DFT results

When MnCrCaP2 in #119 is calculated with DFT (PBEsol) (remark: without LO-TO splitting), the highest-frequency Γ mode without LO–TO splitting is 414 cm^-1.